Calculated properties

1. τ-MnAl in P4/mmm, at 600 K: r2SCAN frequency below which heat is carried (50%) 148 cm-1, frequency below which heat is carried (90%) 268 cm-1
2. Mg2Sr2Sb3 in C2/m, at 300 K: r2SCAN+rVV10 frequency below which heat is carried (50%) 45 cm-1, frequency below which heat is carried (90%) 91 cm-1